{"formula": "pristine (0001) facet of α-phase Al2O3", "case": "surface Al atom (bonded to 3 O, and to F of the adsorbate; 0.3 Å above the adsorbate-free surface's top heavy atom) beside intact adsorbed XeF2, at a coverage of 0.73/nm²", "xc": "r2SCAN ΔSCF on r2SCAN+rVV10 geometries", "remark": "its lab check passed, but had no case like this; at best metastable, as a reacted form is lower", "XPS chemical shift of Al 2p3/2 from the substrate component [eV]": -0.16, "Al 2p3/2 core-level shift excluding final-state screening, relative to the same line of the substrate [eV]": -0.59, "final-state relaxation term in BE(Al 2p3/2) − BE(substrate Al 2p3/2) [eV]": 0.43}